First-principles data

Formula  Space group  Functional  Result
Cr2GeS4  Fd-3m  DFT (r2SCAN)  EF-referenced center of mass of the occupied S 3p partial DOS -4.47 eV
InBi  Fm-3m  r²SCAN+rVV10  EF-referenced center of mass of the occupied Bi 6p partial DOS -2.58 eV
Chevrel phase LuMo6S8  -  DFT (r2SCAN)  EF-referenced center of mass of the occupied S 3p partial DOS -3.97 eV
La6GeP4  No. 63  r²SCAN+rVV10  EF-referenced center of mass of the occupied Ge 4p partial DOS -1.25 eV; number of electrons in occupied 3p states per P atom 3.8; EF-referenced center of mass of the occupied P 3p partial DOS -2.37 eV
Ba2SnSbS5  No. 36  r²SCAN+rVV10  EF-referenced center of mass of the occupied Sb 5s partial DOS -9.14 eV; number of electrons in occupied 5p states per Sb atom 2.4; number of electrons in occupied 3p states per S atom 4.9; EF-referenced center of mass of the occupied S 3p partial DOS -3.52 eV
PtSnTe4  No. 10  r²SCAN+rVV10  EF-referenced center of mass of the occupied Te 5s partial DOS -11.55 eV; number of electrons in occupied 5p states per Te atom 4.2; EF-referenced center of mass of the occupied Te 5p partial DOS -3.21 eV
AgIn3As2Te2  No. 115  r²SCAN+rVV10  EF-referenced center of mass of the occupied As 4s partial DOS -11.09 eV; number of electrons in occupied 4p states per As atom 3.7; EF-referenced center of mass of the occupied As 4p partial DOS -3.04 eV; number of electrons in occupied 5s states per Te atom 1.7; EF-referenced center of mass of the occupied Te 5s partial DOS -11.33 eV; number of electrons in occupied 5p states per Te atom 4.5
La4BiPSe2  P2/m  r²SCAN+rVV10  EF-referenced center of mass of the occupied Bi 6p partial DOS -2.24 eV; number of electrons in occupied 3p states per P atom 3.8; EF-referenced center of mass of the occupied P 3p partial DOS -2.61 eV; number of electrons in occupied 4p states per Se atom 4.5; EF-referenced center of mass of the occupied Se 4p partial DOS -4.18 eV